Mg2AgZn2Hg (C2/m), +1.5% biaxial strain in the (001) plane
functional: BEEF-vdW
volume: 19.9 Å³/atom

Cu$_{2}$ZnSnSe$_{3}$S (Cm)
functional: PET-OMat-S (machine-learned potential)
volume: 22.9 Å³/atom

HfZr$_{2}$GeO$_{8}$ (Cmm2)
functional: hybrid DFT (HSE06)
theoretical smallest direct gap: 4.077 eV

Y$_{4}$Se$_{3}$SCl$_{4}$ (Fmm2), +2.25% shear strain between [100] and [001]
functional: rVV10
energy relative to the unstrained cell: 0.278 meV/atom
shear stress: 0.142 GPa